r²SCAN run on Co₂₀CrTa₂B₆ in Fm3̄m (remark: the magnetic order is undecided) finished: largest atomic moment = 2.92 μB, magnetisation = 0.73 T, size of the spin polarisation at Fermi level = 38 %, lead of parallel spins over the best other order = -1 meV per magnetic atom
HSE run on Li₂SiO₃ in Cmc2₁ finished: calculated band gap = 7.17 eV
linear response in r2SCAN run on SnPt₆Ti in I4/mmm finished: electron-phonon coupling λ in r2SCAN = 0.16
r²SCAN run on MgZn3O4 in P63mc finished: magnetic moment = 0.00 μB per atom
r²SCAN run on AlZn₂Cu₆ in Immm finished: volume = 12.2 Å³ per atom
r2SCAN+rVV10 run on NbTi₅Sb₂ in P4̄m2 finished: density = 6.72 g/cm³, energy above competing phases = 0 meV/atom, cohesive energy = 5.07 eV/atom, states at Fermi level = 0.65 per eV per atom
HSE run on Sn₂Au₃Ge₃As₆ in I4̄3m finished: calculated least direct gap = 0.26 eV
HSE run on double half-Heusler InNi₂Ti₂Sb finished: calculated least direct gap = 0.60 eV
HSE run on AlIr₂ReY₄CaH₂₄ in R3m finished: calculated least direct gap = 2.29 eV
HISS run on akimotoite (MgSiO₃) in R3̄ finished: calculated band gap by HISS = 9.45 eV, calculated excess of the least direct gap over the band gap by HISS = 0.10 eV; vs measured: MgSiO3 (enstatite, Pbca): band gap = 8.8 eV (300 K, normal-incidence specular reflectance)
r²SCAN run on WCoN₂ in P6₃/mmc finished: formation energy = -0.35 eV per atom
r2SCAN+U run on CuTlO in P2₁2₁2₁ finished: formation energy = -0.61 eV per atom
HSE run on MgBi₂O₂F₄ in Pbca finished: volume = 13.2 Å³ per atom
r²SCAN run on Nb₇HfBaK₇O₂₄ in R3m finished: least principal strain coefficient in a field along the polar axis = 4.0 pC/N, largest coupling of a shear thickness vibration = 55.8 %, largest transverse coefficient e31,f of a clamped film = 5.12 C/m², largest harvesting figure e31,f²/ε = 45.2 GPa
r2SCAN+rVV10 run on BeSiS₃ in P4₂/mnm finished: density = 2.38 g/cm³, energy above competing phases = 23 meV/atom, cohesive energy = 4.50 eV/atom
PBEsol, with the gap widened to HSE06's run on ScAgSe₂ in P3̄m1, carriers: holes finished: electronic permittivity with the gap widened to HSE06's = 10.1, static permittivity with the gap widened to HSE06's = 33.9